DFT results

RbZnP (P-6m2) was studied in PBEsol, where its elastic Debye temperature equals 291.6 K.

Within HSE06, RbKCa₂As₂ (P4mm, no. 99) (remark: doubtful) is found to have a hole mass (harmonic mean over directions) of 1.236 m_e.

Within PBEsol, HfZrNb₂Ge₂ (I4mm, no. 107) is found to have a bulk modulus of 160 GPa.

Within r²SCAN, BaRh2Si (R-3m) is found to have a phonon-limited resistivity at 300 K of 24.7 μΩ cm.

HfPtSi (Pnma, no. 62) was studied in PBEsol (remark: without LO-TO splitting), where its highest zone-center phonon equals 400 cm⁻¹.

Hg2Al (Cmmm) was studied in PET-MAD-S 1.6 (machine-learned potential) (remark: without LO-TO splitting), where its highest zone-center phonon equals 200 cm⁻¹.

Ti2InAlC (P4/mmm) was studied in LDA, where its formation energy equals -0.40 eV per atom.

Within r²SCAN, RbNaGe2H6 (Pm) is found to have a static dielectric constant of 7.9.

TeSe₂ (C2/m, no. 12) (under uniaxial strain of +2% in the [001] direction, other dimensions fixed) was studied in HSE06+D3(BJ) (remark: doubtful: it relaxed to a cell whose proportions differ from the given one's by over 8%), where its computed band gap equals 0.37 eV.

Within HLE16, Ba3P2Se8 (R-3m) is found to have a hole mass (harmonic mean over directions) of 1.560 m_e.

MgLaPd₂Ga (I4̄m2, no. 119) was studied in r²SCAN, where its lattice constant a equals 4.131 Å, its lattice constant c equals 11.97 Å, its density equals 7.245 g/cm³ and its mean distance to the nearest neighbour equals 2.746 Å.

Within r²SCAN+D3(BJ), In₃GaSe₂S₂ (R3m, no. 160) (+1.5% strain applied along the [112̄0] axis) (remark: without LO-TO splitting) is found to have a highest zone-center phonon of 289 cm⁻¹.

Within PBEsol, SrThCl₆ (R3̄, no. 148) ([112̄0]–[0001] shear strain: +0.75%) is found to have a lowest optical phonon at the zone centre (negative if imaginary) of 47.70 cm⁻¹, a mean electronic relative permittivity of 2.951 and a long-wavelength refractive index (mean over directions) of 1.718.

Within PET-MAD-S 1.6+D3(BJ) (machine-learned potential), MgB₂F₈ (C2/m, no. 12) is found to have a formation energy of -3.32 eV per atom.

Within r²SCAN+rVV10, MgSiP₂O₈ (C2/m, no. 12) is found to have a hole mass (harmonic mean over directions) of 1.705 m_e.

Within PET-OMAD-S (machine-learned potential), TaMoSi (P-62m) is found to have a shear modulus (Hill average) of 115.1 GPa, a Young's modulus (Hill average) of 294.4 GPa, an elastic constant C11 of 376.2 GPa, an elastic constant C12 of 144.6 GPa, an elastic constant C13 of 157.9 GPa and an elastic constant C33 of 322.7 GPa.

Within r²SCAN, IrPd₃Cu₄ (P4/mmm, no. 123) (at the lattice parameters of IrPd₃Zn₄) is found to have a density of states within about 0.2 eV of the Fermi level of 1.178 states/eV per atom.

Within HSE06, VSi (Pnma, no. 62) is found to have a volume of 12.8 Å³ per atom.

Within HSE06, NbPd₂Zn (Fmmm, no. 69) (at the lattice parameters of VPd₂Zn) is found to have a computed band gap of 0.00 eV.

Mg3YAu4 (P4/mmm) was studied in HSE06, where its density of states within about 0.2 eV of the Fermi level equals 0.353 states/eV per atom.

ordered In₀.₅Ga₀.₅S (R3m, no. 160) (+1% strain applied along the [0001] axis) was studied in rVV10 (remark: without LO-TO splitting), where its highest zone-center phonon equals 317 cm⁻¹.

ScPdGa (P-6m2) was studied in r²SCAN, where its resistivity times mean free path, ρλ (in the basal plane) equals 15.02 10⁻¹⁶ Ω m² and its resistivity times mean free path, ρλ (along c) equals 9.351 10⁻¹⁶ Ω m².

Within PET-MAD-S 1.6 (machine-learned potential), Ta₄W₂Ti₃ (P3̄m1, no. 164) is found to have a formation energy of -0.04 eV per atom.

B20 NiSi (P2₁3, no. 198) (-1.2% strain applied along the [111] axis) was studied in HSE06, where its density of states within about 0.2 eV of the Fermi level equals 0.245 states/eV per atom, its energy relative to the unstrained cell equals 1.151 meV/atom and its uniaxial stress, positive in tension equals -2.575 GPa.